- MgO, nitrogen-nitrogen pair (N<sub>O</sub>–N<sub>O</sub>), charge +1, spin 1/2, about D2h symmetry: PBEsol on HSE06 geometries (remark: this charge is never the stable one) total spin-up minus spin-down population of the Mg atoms 0.12 electrons, total spin-up minus spin-down population of the N atoms 0.81 electrons, total spin-up minus spin-down population of the O atoms 0.07 electrons